Relaxed structures from a DFT study of interstitial C near the interface of Si4O5N2 on Si(001)

They can include metastable forms and reference structures, such as a clean host or a free molecule. Learned potentials proposed many of the starting structures, and made any amorphous part.

A periodic cell (CH6N22O54Si154, charge +1, net moment 1 μB), relaxed in r2SCAN:
237
Lattice="11.5491 0 0 0 11.5491 0 -0.5436 -0.5228 28.8671" pbc="T T T"
O 4.633 5.912 0.081
O 10.88 7.266 0.138
O 0.407 11.345 0.309
O 3.334 11.281 0.374
Si 9.248 3.832 0.536
Si 4.331 7.488 0.457
Si 10.308 11.415 0.487
Si 5.122 3.332 0.627
Si 2.173 3.531 0.619
Si 4.979 11.262 0.621
C 5.311 5.138 1.013
Si 9.447 7.441 0.985
Si 2.105 7.644 0.987
Si 1.854 11.361 1.136
Si 9.577 1.797 1.792
O 5.423 7.693 1.788
Si 9.558 9.565 1.95
Si 1.837 5.543 2.011
Si 5.498 1.594 2.106
Si 1.845 1.843 2.235
Si 9.403 5.516 2.216
Si 5.534 9.474 2.271
Si 1.79 9.446 2.407
Si 5.624 6.044 2.555
Si 7.599 1.748 3.25
Si 11.357 1.869 3.407
Si 11.433 5.568 3.428
Si 7.619 9.567 3.383
Si 11.315 9.463 3.54
Si 3.712 1.765 3.619
Si 3.592 5.677 3.644
Si 7.608 5.675 3.671
Si 3.691 9.51 3.733
Si 7.551 -0.082 4.771
Si 11.355 -0.085 4.787
Si 7.519 3.625 4.804
Si 11.362 7.508 4.837
Si 3.717 3.713 4.932
Si 11.39 3.711 4.86
Si 7.588 7.672 4.888
Si 3.645 7.57 5.029
Si 3.671 11.448 5.002
Si 1.687 -0.108 6.225
Si 9.456 -0.103 6.175
Si 1.753 3.703 6.244
Si 9.446 3.705 6.199
Si 5.658 11.43 6.218
Si 5.648 3.689 6.251
Si 1.683 7.576 6.284
Si 5.646 7.577 6.258
Si 9.485 7.577 6.258
Si 1.739 1.785 7.601
Si 5.626 1.767 7.602
Si 9.455 1.786 7.58
Si 1.74 5.633 7.613
Si 5.653 5.634 7.597
Si 9.435 5.63 7.588
Si 1.696 9.529 7.582
Si 5.622 9.513 7.592
Si 9.471 9.534 7.572
Si 3.68 1.758 8.93
Si 3.695 5.642 8.944
Si 3.647 9.518 8.898
Si 7.545 9.512 8.942
Si 7.537 1.767 8.954
Si 11.376 1.776 8.957
Si 7.541 5.638 8.982
Si 11.362 5.633 8.969
Si 11.366 9.537 8.965
Si 3.659 -0.151 10.307
Si 7.526 -0.14 10.346
Si -0.172 3.688 10.31
Si 3.684 3.68 10.275
Si 7.521 3.684 10.294
Si -0.17 7.605 10.292
Si 3.659 7.611 10.271
Si 7.534 7.597 10.3
Si -0.166 -0.125 10.361
Si 9.437 3.644 11.63
Si 5.595 3.69 11.643
Si 9.465 7.619 11.644
Si 5.582 7.672 11.623
Si 1.772 -0.153 11.719
Si 5.564 -0.147 11.68
Si 9.454 -0.135 11.709
Si 1.772 3.658 11.651
Si 1.748 7.571 11.672
Si 9.479 5.62 12.847
Si 5.532 5.703 12.855
Si 5.559 1.767 13.034
Si 1.753 5.592 12.969
Si 1.75 1.768 13.086
Si 9.438 1.774 13.079
Si 1.803 9.471 13.095
Si 5.613 9.533 13.123
Si 9.448 9.505 13.087
Si 7.512 5.781 14.045
Si -0.217 5.441 14.253
Si 3.69 5.677 14.317
Si 7.474 1.73 14.395
Si -0.155 9.426 14.408
Si -0.186 1.714 14.455
Si 3.675 1.82 14.457
Si 3.71 9.464 14.537
Si 7.554 9.63 14.522
Si 7.317 3.866 15.289
Si -0.133 7.367 15.529
Si 7.519 7.554 15.593
Si -0.191 -0.234 15.817
Si 3.729 -0.1 15.826
Si -0.269 3.619 15.84
Si 3.607 3.815 15.759
Si 3.724 7.478 15.879
Si 7.617 -0.014 16.061
Si 9.06 3.859 16.744
Si 5.618 4.45 16.809
Si 9.476 7.084 16.772
Si 5.767 6.802 16.947
Si 1.673 6.883 16.931
Si 1.739 0.175 17.029
H 1.726 1.674 17.042
Si 1.693 4.378 17.068
Si 5.578 -0.049 17.31
N 9.274 5.429 17.403
Si 9.671 -0.043 17.48
O 8.301 2.757 17.772
O 1.351 7.846 18.229
O 5.362 10.104 18.211
N 5.648 1.344 18.415
O 6.043 3.954 18.352
N 9.759 7.628 18.412
O 10.233 1.113 18.533
O 1.966 3.711 18.549
O 6.258 6.975 18.507
O 9.454 10.229 18.459
Si 6.901 2.596 18.602
Si 9.685 6 18.94
Si 1.833 -0.06 19.362
O 11.118 5.431 19.447
Si 9.367 8.928 19.416
Si 4.417 9.931 19.548
N 3.552 -0.11 19.601
O 3.402 8.66 19.559
Si 1.793 8.369 19.688
Si 4.534 1.315 19.77
Si 7.117 7.05 19.881
Si 10.858 1.317 20.036
N 1.035 1.481 19.952
Si 1.911 3.033 20.025
N 7.782 8.651 20.011
O 7.407 2.304 20.103
N 8.463 5.908 20.112
N 1.173 9.985 20.056
N 3.477 2.519 20.552
O 1.338 7.093 20.676
O 7.553 -0.318 20.801
Si 0.428 5.691 20.805
O 10.351 9.015 20.756
O 5.396 9.695 20.814
O 10.592 -0.011 20.912
O 10.136 2.498 20.89
H 6.127 6.82 20.934
O 1.311 4.288 20.972
Si 7.001 9.732 21.063
Si 7.042 1.17 21.225
Si -0.125 10.181 21.171
N 5.361 1.144 21.321
Si 8.989 5.626 21.715
Si 3.87 1.594 22.04
N 10.722 5.858 22.011
H 2.882 0.513 22.056
O 8.607 4.14 22.227
Si 9.241 2.658 22.256
O 7.987 1.635 22.453
O 8.075 6.67 22.558
O 7.301 9.258 22.6
O 0.502 10.333 22.67
Si 7.208 7.803 23.302
O 5.617 7.421 23.362
O 3.953 2.012 23.614
O 10.172 2.43 23.552
H 1.262 4.773 23.695
Si 10.929 6.16 23.692
O 10.76 7.745 24.04
Si 0.994 10.857 24.142
O 2.519 -0.137 24.314
H 7.037 4.374 24.32
N 0.833 5.476 24.285
O 3.201 8.089 24.338
O 9.632 5.525 24.459
O 0.069 0.541 24.622
Si 4.683 7.515 24.676
Si 3.572 0.983 24.849
Si 10.492 1.652 24.924
N 7.809 7.732 24.91
N 0.86 9.461 25.126
N 7.079 4.944 25.154
Si 8.358 6.073 25.296
Si 10.883 8.739 25.318
O 4.902 0.223 25.384
O 4.57 6.039 25.379
O 9.777 9.903 25.413
Si 2.171 8.479 25.548
O 9.213 0.909 25.591
N 5.356 8.624 25.815
Si 1.314 5.532 25.935
O 2.984 1.892 26.045
O 11.002 2.767 25.97
Si 7.045 8.812 26.022
N 7.276 10.525 26.005
Si 5.698 5.131 26.143
O 1.811 7.047 26.234
Si 8.9 11.004 26.226
O 2.422 4.417 26.317
Si 5.941 -0.097 26.599
N 5.057 3.632 26.698
O 10.854 7.89 26.693
O 2.928 9.355 26.675
Si 3.354 3.23 26.904
N 8.829 6.142 26.928
N -0.024 5.243 26.991
O 6.551 1.284 27.182
Si 4.441 9.139 27.15
Si -0.461 3.614 27.331
O 6.249 5.985 27.436
Si 10.421 6.492 27.396
O 7.409 8.355 27.548
Si 6.053 2.699 27.812
O 9.231 10.99 27.824
Si 7.587 6.768 27.933
N 5.094 10.569 27.865
O 9.771 3.64 28.239
O 0.571 2.824 28.279
O 4.42 7.976 28.276
O 7.344 3.398 28.503
H 1.055 7.383 28.501
N 3.092 2.847 28.59

A periodic cell (CH6N22O54Si154, charge +1, net moment 1 μB), relaxed in r2SCAN:
237
Lattice="11.5491 0 0 0 11.5491 0 -0.5436 -0.5228 28.8671" pbc="T T T"
O 10.951 7.279 0.148
O 0.4 11.341 0.303
O 3.323 11.285 0.33
Si 9.321 3.813 0.502
O 5.45 5.99 0.54
Si 10.302 11.403 0.498
Si 4.837 7.483 0.591
Si 4.976 11.237 0.603
Si 5.241 3.206 0.761
Si 2.354 3.753 0.756
Si 2.584 7.22 0.963
Si 9.489 7.465 0.961
Si 1.855 11.308 1.097
C 2.47 5.405 1.745
Si 9.566 1.783 1.788
O 5.746 8.071 1.791
Si 5.662 5.145 1.961
Si 9.55 9.571 1.958
Si 5.49 1.426 2.133
Si 1.866 1.866 2.205
Si 9.332 5.518 2.153
Si 1.817 9.211 2.263
Si 5.573 9.652 2.263
Si 1.389 6.231 2.918
Si 7.59 1.708 3.251
Si 3.762 5.458 3.311
Si 11.367 1.858 3.378
Si 7.424 5.584 3.449
Si 7.625 9.655 3.405
Si 11.342 9.4 3.487
Si 3.691 1.661 3.619
Si 3.669 9.477 3.649
Si 10.956 5.592 3.8
Si 7.489 3.618 4.742
Si 7.451 7.614 4.714
Si 11.375 11.427 4.744
Si 7.582 -0.068 4.823
Si 3.662 3.654 4.849
Si 3.604 7.421 4.772
Si 11.321 3.606 4.948
Si 11.171 7.595 4.996
Si 3.621 11.358 4.997
Si 5.557 7.507 6.142
Si 1.738 3.677 6.233
Si 5.603 3.666 6.184
Si 9.357 3.66 6.231
Si 1.677 7.506 6.182
Si 1.663 11.406 6.229
Si 5.63 11.388 6.191
Si 9.479 11.432 6.183
Si 9.254 7.594 6.276
Si 5.613 5.606 7.542
Si 5.565 9.448 7.526
Si 1.68 9.458 7.529
Si 5.58 1.743 7.557
Si 1.715 1.756 7.593
Si 9.426 1.752 7.605
Si 1.716 5.614 7.585
Si 9.377 5.621 7.575
Si 9.371 9.53 7.587
Si 3.658 1.739 8.916
Si 7.483 1.733 8.938
Si 3.672 5.622 8.917
Si 11.327 5.621 8.937
Si 3.616 9.484 8.869
Si 7.458 9.497 8.941
Si 11.33 9.476 8.912
Si 11.357 1.765 8.957
Si 7.487 5.614 8.964
Si -0.189 -0.17 10.318
Si 3.635 -0.178 10.284
Si 7.461 -0.16 10.345
Si -0.191 3.681 10.296
Si 3.663 3.664 10.258
Si 7.488 3.659 10.275
Si -0.193 7.579 10.281
Si 3.639 7.588 10.256
Si 7.5 7.574 10.288
Si 9.413 3.631 11.61
Si 1.755 3.651 11.638
Si 5.572 3.674 11.634
Si 9.44 7.6 11.63
Si 5.557 7.656 11.619
Si 1.746 -0.176 11.694
Si 5.522 -0.16 11.689
Si 9.426 -0.162 11.674
Si 1.73 7.556 11.662
Si 9.463 5.603 12.836
Si 5.519 5.688 12.849
Si 5.539 1.759 13.034
Si 1.745 5.581 12.965
Si 1.735 1.752 13.065
Si 9.426 1.752 13.053
Si 1.791 9.46 13.088
Si 5.596 9.518 13.124
Si 9.432 9.492 13.075
Si 7.501 5.771 14.04
Si -0.228 5.434 14.243
Si 3.683 5.668 14.315
Si -0.197 1.705 14.439
Si 7.468 1.722 14.386
Si -0.168 9.424 14.404
Si 3.657 1.814 14.452
Si 3.699 9.457 14.541
Si 7.545 9.625 14.52
Si 7.321 3.857 15.288
Si -0.132 7.361 15.52
Si 7.522 7.546 15.588
Si -0.186 -0.231 15.82
Si 3.736 -0.099 15.828
Si -0.268 3.612 15.832
Si 3.606 3.808 15.759
Si 3.728 7.468 15.878
Si 7.627 -0.013 16.064
Si 9.068 3.859 16.744
Si 5.622 4.442 16.811
Si 9.484 7.083 16.769
Si 1.677 6.877 16.926
Si 1.75 0.18 17.032
H 1.727 1.678 17.036
Si 5.778 6.797 16.954
Si 1.696 4.371 17.069
Si 5.591 -0.038 17.316
N 9.289 5.427 17.405
Si 9.69 -0.026 17.499
O 8.313 2.757 17.775
O 1.373 7.852 18.22
O 5.376 10.11 18.207
N 5.671 1.344 18.438
O 6.053 3.954 18.355
N 9.78 7.632 18.406
O 6.289 6.978 18.507
O 9.492 10.236 18.468
O 10.244 1.125 18.567
Si 6.918 2.601 18.617
O 1.979 3.704 18.55
Si 9.711 6.004 18.939
Si 1.86 -0.052 19.367
O 11.145 5.437 19.447
Si 9.403 8.932 19.42
N 3.577 -0.102 19.619
O 3.432 8.665 19.554
Si 4.442 9.939 19.551
Si 1.823 8.374 19.677
Si 4.561 1.32 19.798
Si 7.148 7.063 19.883
N 1.062 1.483 19.966
Si 1.936 3.036 20.033
N 7.813 8.666 20.01
N 1.202 9.988 20.046
Si 10.885 1.318 20.068
O 7.433 2.33 20.119
N 8.496 5.92 20.117
N 3.502 2.53 20.569
O 1.376 7.099 20.666
O 7.58 -0.289 20.804
Si 0.462 5.702 20.801
O 10.392 9.011 20.759
O 5.43 9.711 20.811
O 10.624 -0.019 20.932
H 6.159 6.834 20.936
O 10.19 2.492 20.956
O 1.341 4.297 20.973
Si 7.035 9.756 21.059
Si 7.078 1.197 21.247
Si -0.081 10.178 21.177
N 5.394 1.171 21.353
Si 9.033 5.647 21.721
N 10.768 5.883 22.014
H 2.926 0.536 22.094
Si 3.903 1.628 22.072
O 8.646 4.163 22.235
Si 9.284 2.684 22.312
O 8.03 1.654 22.477
O 8.124 6.701 22.551
O 7.344 9.289 22.595
O 0.582 10.339 22.661
O 5.665 7.445 23.34
Si 7.254 7.831 23.293
O 3.966 2.073 23.644
O 10.179 2.518 23.648
H 1.362 4.819 23.662
Si 10.991 6.175 23.698
O 10.83 7.754 24.085
Si 1.046 10.891 24.137
H 7.13 4.383 24.297
N 0.9 5.477 24.275
O 3.247 8.111 24.327
O 2.552 -0.065 24.363
O 9.684 5.542 24.444
O 0.085 0.561 24.564
Si 4.732 7.536 24.655
Si 3.606 1.055 24.899
N 7.863 7.766 24.895
Si 10.573 1.693 24.979
N 7.144 4.964 25.125
N 0.912 9.506 25.131
O 4.622 6.047 25.338
Si 8.415 6.105 25.28
Si 10.939 8.781 25.341
O 4.944 0.295 25.408
O 9.822 9.943 25.418
Si 2.223 8.515 25.54
O 9.297 0.964 25.67
N 5.412 8.652 25.781
Si 1.37 5.565 25.927
Si 7.096 8.859 25.997
N 7.313 10.581 25.989
O 3.052 1.962 26.125
O -0.321 2.713 26.057
Si 5.765 5.161 26.109
O 1.833 7.089 26.214
Si 8.94 11.04 26.238
O 2.488 4.488 26.401
Si 5.976 -0.058 26.621
O 10.911 7.971 26.742
O 2.991 9.373 26.666
N 5.129 3.691 26.753
N -0.01 5.293 26.928
N 8.896 6.19 26.91
Si 3.436 3.304 26.982
Si 4.503 9.126 27.138
O 6.569 1.321 27.245
O 6.327 6.072 27.343
Si -0.356 3.669 27.358
Si 10.479 6.549 27.392
O 7.476 8.415 27.526
O 9.226 10.985 27.841
Si 6.112 2.757 27.868
Si 7.652 6.825 27.898
N 5.134 10.567 27.86
O 9.819 3.529 28.163
O 4.466 7.904 28.189
O 0.706 3.178 28.457
O 7.405 3.492 28.502
H 1.327 6.661 28.554
N 3.242 2.995 28.698

A periodic cell (CH6N22O54Si154, charge +1, net moment 1 μB), relaxed in r2SCAN:
237
Lattice="11.5491 0 0 0 11.5491 0 -0.5436 -0.5228 28.8671" pbc="T T T"
O 10.95 7.232 0.113
O 0.4 11.366 0.337
C 3.457 3.518 0.356
Si 9.243 3.84 0.442
O 3.296 11.399 0.395
O 5.149 5.978 0.623
Si 10.305 11.425 0.554
Si 4.573 7.495 0.662
Si 4.942 11.243 0.655
Si 5.212 3.23 0.991
Si 9.515 7.435 0.964
Si 2.268 7.55 1.042
Si 1.765 3.58 1.153
Si 1.832 11.351 1.174
Si 9.555 1.808 1.813
O 5.533 8.04 1.863
Si 9.569 9.555 1.971
Si 5.462 5.238 2.096
Si 5.524 1.389 2.236
Si 9.39 5.496 2.171
Si 1.711 5.621 2.27
Si 5.525 9.633 2.305
Si 1.817 9.398 2.4
Si 1.735 1.706 2.485
Si 7.618 1.695 3.323
Si 7.418 5.587 3.415
Si 7.621 9.624 3.396
Si 11.235 1.81 3.546
Si 11.331 9.44 3.546
Si 3.657 5.568 3.596
Si 11.297 5.591 3.553
Si 3.705 1.711 3.713
Si 3.684 9.553 3.766
Si 7.496 7.592 4.721
Si 7.499 3.643 4.76
Si 11.341 3.695 4.932
Si 3.697 7.52 4.936
Si 11.305 7.521 4.899
Si 7.598 11.443 4.852
Si 11.311 11.395 4.87
Si 3.696 3.679 4.98
Si 3.642 11.416 5.106
Si 9.385 3.694 6.225
Si 1.718 7.53 6.226
Si 9.364 7.542 6.204
Si 5.647 7.55 6.218
Si 1.728 3.678 6.279
Si 5.651 3.667 6.252
Si 1.652 11.425 6.289
Si 5.666 11.404 6.253
Si 9.443 11.399 6.277
Si 1.715 1.771 7.643
Si 5.627 1.754 7.616
Si 9.438 1.778 7.612
Si 1.734 5.623 7.613
Si 5.644 5.621 7.584
Si 9.402 5.627 7.585
Si 1.698 9.466 7.572
Si 5.62 9.469 7.589
Si 9.414 9.459 7.592
Si 3.676 1.747 8.937
Si 3.691 5.631 8.938
Si 3.644 9.491 8.892
Si 11.348 9.479 8.941
Si 7.523 1.75 8.979
Si 11.354 1.773 8.984
Si 7.519 5.63 8.987
Si 11.343 5.63 8.954
Si 7.513 9.484 8.972
Si -0.179 -0.164 10.335
Si 3.655 -0.172 10.298
Si -0.18 3.693 10.311
Si 3.68 3.672 10.272
Si 7.514 3.677 10.298
Si -0.176 7.58 10.3
Si 3.654 7.594 10.273
Si 7.519 7.574 10.32
Si 7.513 -0.159 10.357
Si 9.432 3.643 11.629
Si 1.767 3.657 11.644
Si 5.589 3.683 11.642
Si 9.459 7.609 11.648
Si 5.569 7.662 11.633
Si 1.76 -0.169 11.7
Si 5.552 -0.158 11.683
Si 9.452 -0.153 11.7
Si 1.744 7.562 11.673
Si 9.477 5.613 12.847
Si 5.526 5.693 12.854
Si 5.557 1.76 13.028
Si 1.758 5.586 12.965
Si 1.747 1.757 13.066
Si 9.443 1.764 13.062
Si 1.799 9.466 13.091
Si 5.61 9.527 13.124
Si 9.448 9.497 13.086
Si 7.508 5.782 14.039
Si -0.214 5.443 14.244
Si 3.689 5.669 14.316
Si -0.184 1.714 14.442
Si 7.479 1.724 14.381
Si 3.671 1.817 14.445
Si -0.158 9.434 14.413
Si 3.707 9.463 14.532
Si 7.556 9.631 14.517
Si 7.32 3.861 15.269
Si -0.128 7.368 15.518
Si 7.519 7.556 15.583
Si -0.184 -0.219 15.82
Si 3.737 -0.099 15.815
Si -0.255 3.622 15.822
Si 3.615 3.808 15.755
Si 3.729 7.476 15.864
Si 7.638 -0.012 16.051
Si 9.073 3.862 16.714
Si 5.631 4.45 16.801
Si 9.479 7.083 16.758
Si 5.768 6.805 16.938
Si 1.681 6.885 16.915
Si 1.751 0.192 17.021
H 1.738 1.691 17.023
Si 1.701 4.381 17.058
Si 5.599 -0.043 17.285
N 9.268 5.428 17.381
Si 9.689 -0.019 17.5
O 8.325 2.752 17.735
O 1.374 7.868 18.2
O 5.388 10.114 18.191
O 6.076 3.963 18.34
N 5.676 1.36 18.375
N 9.76 7.623 18.395
O 9.483 10.229 18.446
O 1.971 3.715 18.537
O 6.251 6.992 18.496
O 10.233 1.126 18.576
Si 6.934 2.602 18.58
Si 9.674 5.995 18.924
Si 1.853 -0.045 19.349
O 11.114 5.423 19.412
Si 9.383 8.927 19.401
O 3.429 8.673 19.542
Si 4.443 9.947 19.53
N 3.576 -0.093 19.568
Si 4.563 1.333 19.725
Si 1.819 8.382 19.66
Si 7.113 7.066 19.87
N 1.055 1.489 19.956
Si 1.925 3.045 20.017
N 7.796 8.661 19.994
N 1.196 9.994 20.026
Si 10.88 1.321 20.077
O 7.463 2.316 20.073
N 8.444 5.904 20.09
N 3.504 2.533 20.519
O 1.353 7.101 20.635
O 10.378 9.005 20.728
O 7.6 -0.297 20.776
Si 0.425 5.711 20.767
O 5.426 9.726 20.796
O 10.622 -0.022 20.93
H 6.121 6.847 20.922
O 10.196 2.489 20.979
O 1.313 4.308 20.951
Si 7.033 9.759 21.044
Si 7.093 1.191 21.202
Si -0.096 10.164 21.153
N 5.407 1.16 21.259
Si 8.979 5.649 21.697
N 10.705 5.935 21.946
H 2.919 0.52 22.01
Si 3.92 1.59 21.989
O 8.642 4.162 22.239
Si 9.28 2.68 22.332
O 8.016 1.654 22.452
O 8.07 6.705 22.534
O 7.349 9.304 22.581
O 0.555 10.277 22.638
O 5.637 7.51 23.346
Si 7.234 7.856 23.297
O 4.068 1.957 23.562
H 1.277 4.996 23.567
Si 10.901 6.302 23.612
O 10.16 2.495 23.679
O 10.687 7.881 23.965
Si 1.032 10.827 24.104
O 2.562 -0.174 24.244
N 0.801 5.644 24.181
H 7.113 4.422 24.281
O 9.661 5.614 24.414
O 3.23 8.118 24.352
O 0.087 0.514 24.534
Si 4.723 7.569 24.678
Si 3.642 0.917 24.77
N 7.828 7.791 24.905
Si 10.581 1.643 24.992
N 7.147 4.99 25.115
N 0.885 9.46 25.122
Si 8.4 6.135 25.279
Si 10.895 8.766 25.315
O 4.926 0.164 25.39
O 4.66 6.084 25.352
O 9.798 9.922 25.525
Si 2.193 8.476 25.568
O 9.291 0.934 25.678
O 2.527 4.48 25.755
Si 1.319 5.554 25.808
N 5.382 8.656 25.84
O 3.05 1.899 25.898
Si 7.067 8.862 26.04
O -0.287 2.613 26.103
Si 5.786 5.185 26.115
N 7.288 10.586 26.07
O 1.843 7.032 26.229
Si 8.916 11.04 26.306
Si 3.403 3.358 26.494
O 10.937 7.824 26.627
Si 5.909 -0.093 26.67
N 5.095 3.701 26.655
O 2.94 9.345 26.704
N 8.891 6.176 26.902
N 0.055 5.165 26.963
Si 4.447 9.084 27.199
O 6.367 1.324 27.314
Si -0.437 3.557 27.413
O 6.325 6.012 27.415
Si 10.498 6.448 27.37
O 7.462 8.383 27.55
Si 5.914 2.775 27.918
Si 7.659 6.796 27.922
N 5.077 10.53 27.912
O 9.203 11.031 27.906
N 2.708 3.248 28.02
O 9.587 3.577 27.964
O 4.385 7.855 28.239
O 7.228 3.445 28.602
H 1.193 7.222 28.553
O 0.238 2.894 28.736

A periodic cell (CH6N22O54Si154, charge +2), relaxed in r2SCAN:
237
Lattice="11.5491 0 0 0 11.5491 0 -0.5436 -0.5228 28.8671" pbc="T T T"
Si 2.107 4.226 0.101
O 10.942 7.305 0.103
O 0.376 11.43 0.318
O 3.271 11.4 0.329
Si 9.359 3.794 0.528
Si 10.276 11.415 0.519
O 5.119 6.056 0.58
Si 4.589 7.587 0.586
Si 4.925 11.291 0.591
Si 5.075 3.329 0.699
Si 2.258 7.667 0.699
C 1.939 5.883 0.883
Si 9.502 7.442 0.951
Si 1.821 11.42 1.124
O 1.754 3.485 1.692
Si 9.506 1.768 1.832
O 5.477 8.083 1.859
Si 5.41 5.23 1.997
Si 9.544 9.556 1.96
Si 5.409 1.525 2.081
Si 9.36 5.497 2.174
Si 1.788 9.385 2.319
Si 5.496 9.683 2.28
Si 1.736 1.863 2.418
Si 1.68 5.159 2.482
Si 7.511 1.727 3.247
Si 7.359 5.575 3.38
Si 7.589 9.639 3.371
Si 11.235 1.79 3.508
Si 11.327 9.408 3.504
Si 3.714 5.527 3.635
Si 11.209 5.49 3.621
Si 3.683 1.726 3.667
Si 3.638 9.55 3.712
Si 7.463 3.639 4.74
Si 7.459 7.588 4.684
Si 7.534 -0.079 4.804
Si 11.318 11.369 4.832
Si 3.653 7.53 4.908
Si 11.31 7.492 4.875
Si 3.698 3.649 5.011
Si 11.288 3.611 4.99
Si 3.597 11.417 5.052
Si 9.327 3.664 6.245
Si 1.7 7.513 6.225
Si 5.617 7.533 6.19
Si 9.343 7.522 6.161
Si 5.621 11.398 6.22
Si 9.414 11.411 6.208
Si 5.653 3.646 6.274
Si 1.71 3.657 6.289
Si 1.635 11.413 6.275
Si 9.388 9.458 7.535
Si 5.606 1.728 7.619
Si 9.412 1.745 7.614
Si 1.697 1.751 7.647
Si 1.713 5.611 7.613
Si 5.618 5.617 7.577
Si 9.376 5.62 7.572
Si 1.683 9.459 7.562
Si 5.584 9.464 7.559
Si 3.656 1.731 8.942
Si 3.671 5.62 8.938
Si 11.319 5.621 8.947
Si 3.625 9.477 8.888
Si 7.495 9.469 8.933
Si 11.319 9.472 8.912
Si 7.502 1.722 8.981
Si 11.333 1.757 8.982
Si 7.499 5.622 8.978
Si 3.642 -0.185 10.301
Si 7.495 -0.188 10.35
Si 11.352 -0.182 10.327
Si 3.664 3.663 10.273
Si 7.497 3.664 10.286
Si 11.351 3.682 10.305
Si 3.637 7.584 10.271
Si 7.5 7.571 10.304
Si 11.35 7.577 10.285
Si 1.749 3.649 11.643
Si 9.414 3.63 11.624
Si 5.578 3.67 11.639
Si 9.44 7.601 11.64
Si 5.557 7.652 11.628
Si 1.743 -0.184 11.7
Si 5.542 -0.175 11.686
Si 9.437 -0.173 11.694
Si 1.724 7.557 11.667
Si 9.464 5.604 12.839
Si 5.516 5.683 12.849
Si 5.551 1.752 13.028
Si 1.744 5.582 12.962
Si 1.737 1.746 13.062
Si 9.431 1.747 13.057
Si 1.79 9.457 13.095
Si 5.599 9.514 13.127
Si 9.437 9.484 13.088
Si 7.5 5.769 14.043
Si -0.228 5.433 14.244
Si 3.681 5.664 14.315
Si -0.194 1.702 14.443
Si 7.475 1.713 14.39
Si 3.663 1.806 14.446
Si -0.168 9.424 14.418
Si 3.701 9.457 14.541
Si 7.547 9.623 14.525
Si 7.314 3.852 15.278
Si -0.126 7.357 15.52
Si 7.518 7.545 15.584
Si -0.182 -0.228 15.825
Si 3.738 -0.103 15.825
Si -0.26 3.613 15.822
Si 3.61 3.801 15.751
Si 3.731 7.468 15.871
Si 7.635 -0.018 16.064
Si 9.068 3.856 16.734
Si 5.626 4.441 16.811
Si 9.482 7.079 16.766
Si 1.682 6.876 16.926
Si 1.754 0.184 17.034
H 1.73 1.683 17.024
Si 5.775 6.797 16.952
Si 1.701 4.371 17.066
Si 5.597 -0.042 17.311
N 9.282 5.424 17.39
Si 9.697 -0.02 17.514
O 8.318 2.752 17.756
O 1.376 7.862 18.206
O 5.382 10.108 18.198
O 6.065 3.954 18.348
N 5.679 1.347 18.417
N 9.774 7.625 18.398
O 1.978 3.697 18.539
O 6.277 6.984 18.502
O 9.499 10.23 18.46
O 10.239 1.134 18.579
Si 6.928 2.599 18.609
Si 9.698 5.996 18.932
Si 1.863 -0.051 19.368
O 11.138 5.428 19.419
Si 9.401 8.927 19.415
O 3.435 8.665 19.545
Si 4.447 9.939 19.545
N 3.583 -0.101 19.6
Si 1.825 8.376 19.669
Si 4.568 1.323 19.776
Si 7.137 7.065 19.881
N 1.062 1.482 19.966
Si 1.936 3.035 20.025
N 7.811 8.664 20.002
N 1.204 9.988 20.037
Si 10.886 1.32 20.084
O 7.455 2.327 20.105
N 8.476 5.91 20.101
N 3.509 2.532 20.544
O 1.37 7.094 20.644
O 10.395 9.002 20.746
O 7.592 -0.287 20.788
Si 0.451 5.701 20.777
O 5.435 9.716 20.804
O 10.619 -0.027 20.926
H 6.145 6.839 20.93
O 10.207 2.489 20.991
O 1.333 4.297 20.956
Si 7.041 9.762 21.052
Si 7.094 1.198 21.236
Si -0.083 10.172 21.167
N 5.407 1.175 21.322
Si 9.014 5.646 21.707
Si 3.916 1.626 22.041
N 10.745 5.896 21.972
H 2.937 0.535 22.064
O 8.642 4.165 22.24
Si 9.289 2.69 22.342
O 8.037 1.652 22.475
O 8.115 6.712 22.535
O 7.358 9.304 22.587
O 0.581 10.333 22.646
O 5.672 7.47 23.336
Si 7.262 7.849 23.289
O 3.997 2.06 23.61
H 1.276 4.796 23.601
Si 10.97 6.224 23.644
O 10.167 2.545 23.696
O 10.819 7.809 24.005
Si 1.045 10.893 24.116
N 0.879 5.513 24.194
O 2.562 -0.085 24.318
H 7.09 4.451 24.251
O 3.259 8.155 24.305
O 9.686 5.591 24.425
O 0.091 0.571 24.539
Si 4.736 7.57 24.647
Si 3.627 1.024 24.843
N 7.872 7.789 24.894
Si 10.591 1.696 25.007
N 7.135 5.002 25.097
N 0.904 9.517 25.12
O 4.623 6.087 25.343
Si 8.414 6.123 25.27
Si 10.923 8.796 25.296
O 4.955 0.272 25.379
O 9.817 9.966 25.419
Si 2.22 8.527 25.513
O 9.313 0.977 25.704
Si 1.345 5.576 25.84
N 5.415 8.678 25.781
O 3.062 1.947 26.046
Si 7.099 8.872 26.003
N 7.31 10.596 26.018
O -0.264 2.665 26.117
Si 5.768 5.191 26.096
O 1.828 7.084 26.139
O 2.473 4.476 26.249
Si 8.939 11.051 26.256
Si 5.955 -0.051 26.627
N 5.14 3.702 26.695
O 10.876 7.937 26.662
O 2.978 9.351 26.675
Si 3.453 3.316 26.83
N -0.006 5.283 26.882
N 8.877 6.153 26.908
Si 4.497 9.134 27.139
O 6.49 1.331 27.286
Si -0.189 3.642 27.412
O 6.313 6.025 27.393
Si 10.469 6.529 27.353
O 7.477 8.395 27.522
Si 6.094 2.798 27.874
Si 7.64 6.807 27.904
N 5.094 10.588 27.861
O 9.21 10.986 27.861
O 4.533 7.93 28.203
H 1.269 7.742 28.3
O 7.488 3.429 28.439
O 10.074 3.421 28.378
N 3.102 3.071 28.532
